GdCsS2 (R-3m) by r²SCAN -> magnetic moment 1.75 μ_B/atom
dichromium phosphide (Cr2P) (Fm-3m) by GGA-PBEsol -> magnetic moment 1.13 μ_B/atom
A15 vanadium-gallium by GGA-PBEsol -> magnetic moment 0.16 μ_B/atom
PbAgSm (P6_3mc) by PBEsol+SOC -> magnetic moment 1.89 μ_B/atom
MnMgSe2 (P4/nmm), (4,4) superlattice by PBEsol+SOC (remark: not the ground state) -> magnetic moment 1.21 μ_B/atom
ordered Hf0.5Ti0.5I2.5Br0.5 (Cm), (1,1) superlattice by TM (remark: doubtful: the k-mesh, or the interpolation on it, may be too coarse) -> magnetic moment 0.10 μ_B/atom
half-Heusler PtTmSb by r²SCAN -> magnetic moment 0.59 μ_B/atom
Cu3CoMg4 (P4/mmm) by HSE -> magnetic moment 0.20 μ_B/atom
PtNiTiSc3 (P4/mmm), (1,1) superlattice by GGA-PBEsol (remark: doubtful) -> magnetic moment 0.00 μ_B/atom
NiCoFe2 (Pmmm) by LDA -> magnetic moment 1.24 μ_B/atom
isoferroplatinum (Pt3Fe) by HSE (remark: not the ground state) -> magnetic moment 1.33 μ_B/atom; vs expt.: Pt3Fe (disordered fcc, Fm-3m): saturation moment per atom = 1 μB (disordered by cold working, low temperature)
half-Heusler PdTmSb by GGA-PBEsol -> magnetic moment 0.52 μ_B/atom